DFT results

spinel CdY2Se4 in Fd-3m by PBEsol => hole mass (harmonic mean over directions) 0.315 m_e
GeTi3C3Sn in P3m1 by PET-OMat-S (machine-learned potential) (remark: doubtful: it includes the strain energy of another functional's geometry) => formation energy -0.05 eV per atom
LaAlGa2O6 in R3 by MACE-MPA-0 (machine-learned potential) => volume 11.2 Å³ per atom
Sn3Si5 in R3m by LDA (remark: doubtful: it includes the strain energy of another functional's geometry) => formation energy 0.17 eV per atom
Nb2VCN2 in P-3m1 by LDA => density of states within about 0.2 eV of the Fermi level 0.631 states/eV per atom, largest spin moment on one atom 0.000 μB
YIn2Ga9N12 in P1, biaxial ε_∥ = +3%, (010) plane by HSE06@PBE => theoretical band gap 1.90 eV
Sn2GeSi in P-4m2, at 3 GPa by PBE+D3 (remark: without LO-TO splitting) => highest zone-center phonon 348 cm⁻¹
Ba2AlTaSe6 in P4/mmm, at 2 GPa by PBE => density of states within about 0.2 eV of the Fermi level 0.214 states/eV per atom